Task: estimate the DD-RSH-CAM result for an aluminum-for-bismuth substitution in monoclinic BiSbTe3 [P2/m] (atomically ordered alloy) (remark: a further charge may be stable; this method missed its lab check).
Answer: only thermodynamically stable charge state 0.00 e

Task: estimate the DD-RSH-CAM result for Ca_Pb in galena (lead sulfide) (remark: this method missed its lab check).
Answer: only thermodynamically stable charge state 0.00 e